formula  space group  case  theory  remark  result  observed
Y5Pd2Te2  Cmcm  -  DFT (r2SCAN)  -  density 6.42 g/cm3; energy above the lowest-energy combination of other phases 36 meV per atom; crystal binding energy relative to isolated atoms 4.78 eV atom⁻¹; DOS(E_F) 0.87 per eV per atom  -
Hf3Cu4Ge2  P-62m  (11-21) surface  DFT (r2SCAN)  -  surface energy per unit area 1.89 J/m2  -
Al3PdSc3Si2  P-62m  -  r²SCAN+rVV10  -  ΔH_f -0.84 eV atom⁻¹  -
SrAg9Zn2  I41/amd  (110) surface  DFT (PBEsol)  -  workfunction 3.84 eV  -
chalcopyrite cadmium silicon phosphide  -  -  DFT (r2SCAN)  -  cell volume per atom 21.2 Å³/atom  -
defect chalcopyrite cadmium thiogallate  I-4  -  hybrid DFT (HSE06)  -  calculated E_gap 3.37 eV  band gap 3.44 eV (single crystal, photoelectric measurements)
Pd2Fe  P-3m1  -  DFT (r2SCAN)  -  bulk modulus B_0 176 GPa  -
CaZn7Ni8O16  R-3m  -  r²SCAN+U  -  shear modulus G 87 GPa; modulus of elasticity 226 GPa  -
GaCoCe  C2/m  -  DFT (r2SCAN)  -  bulk modulus B_0 91 GPa  -
W12BeZn11O48  C2  -  r²SCANh  -  calculated electronic band gap E_g with SOC included 4.22 eV; density 7.89 g/cm3; energy above the lowest-energy combination of other phases 19 meV per atom  -
BiLa5Te4  I4/mmm  -  r²SCAN+rVV10  -  particle elongation (Gibbs–Wulff construction) 1; degree of flatness of the equilibrium particle shape 1.036; area-weighted mean surface energy from the Wulff construction 0.59 J/m2; formation energy of a 5 nm nanoparticle -1.553 eV atom⁻¹; sphericity of the Wulff shape 0.81  -
BiHg8  P-1  -  DFT (LDA)  -  net magnetic moment μ 0.00 μ_B/atom  -
VCu3Se2S2  Cmm2  -  hybrid DFT (HSE06)  -  calculated E_gap 1.79 eV  -
Ag4SnTe5  I4/m  -  r²SCAN+rVV10  -  ΔH_f -0.08 eV atom⁻¹  -
MgMo2O7  P21/c  -  r²SCAN+U  -  net magnetic moment μ 0.00 μ_B/atom  -
Ca2MnTaO6  P21/m  -  r²SCAN+U  -  net magnetic moment μ 0.00 μ_B/atom  -
beta-GaS  P63/mmc  interstitial O  the study of a defect (r²SCAN+rVV10, against HSE06's band edges)  -  defect formation energy E_f (E_F at midgap, most favorable chemical potentials) 0.61 eV; ΔE_f of the interstitial (E_F at mid-gap, μ of the pure element) -2.59 eV  -
Ta7S12  Pnnm  -  r²SCAN+rVV10  the magnetic order is undecided  maximum local magnetic moment 0.32 μ_B; μ_0M_s 0.00 T; unsigned degree of spin polarisation at E_F 0.00 %; energy of the lowest non-ferromagnetic order relative to the ferromagnetic state -2 meV per magnetic atom  -
eulytite (bismuth orthosilicate)  -  -  hybrid DFT (HSE06)  -  ΔH_f -2.04 eV atom⁻¹  -
ScTlTe2  R-3m  -  DFT (r2SCAN)  -  shear modulus G 22 GPa; modulus of elasticity 56 GPa  -
Ni4SrO8  R-3m  neutral missing Ni atom (VNi), Ni-rich  r²SCAN+U  -  ΔE_f 4.99 eV  -
Y4Si3  I-43d  -  DFT (r2SCAN)  -  density 4.30 g/cm3; energy above the lowest-energy combination of other phases 6 meV per atom; crystal binding energy relative to isolated atoms 5.18 eV atom⁻¹; DOS(E_F) 0.07 per eV per atom  -
V2HfO6  Pbcn  -  r²SCANh  the magnetic order is undecided  net magnetic moment μ 0.22 μ_B/atom  -
GeAs4Te7  P-3m1  -  hybrid DFT (HSE06)  -  calculated smallest direct gap 0.50 eV; calculated electronic band gap E_g with SOC included 0.10 eV  -
AcAs  Fm-3m  -  r²SCAN+rVV10  -  net magnetic moment μ 0.00 μ_B/atom  -
HfGe2O6  C2/c  -  HSE06 with spin-orbit coupling where it matters, over all directions  -  m_e* 0.54 m_0  -
Cd3In2S6  P3m1  -  an optimally tuned hybrid (PBE-based)  -  tuned SR EXX fraction 27.8 %; second central moment of the Wannier function used in the tuning procedure 2.01 Å²  -
ZnTi4N2  Cmcm  (130)-oriented surface  DFT (r2SCAN)  -  workfunction 3.80 eV  -
Fe5Ge  P-3m1  -  DFT (r2SCAN)  -  cell volume per atom 12.0 Å³/atom  -
Cs3NbCl8  P63mc  -  hybrid DFT (HSE06)  -  calculated E_gap 1.91 eV  -
Nb13Ti3  Amm2  -  DFT (r2SCAN)  -  ΔH_f 0.02 eV atom⁻¹  -
NaMgFeS3O12  R3c  -  r²SCAN+U  -  shear modulus G 43 GPa; modulus of elasticity 110 GPa  -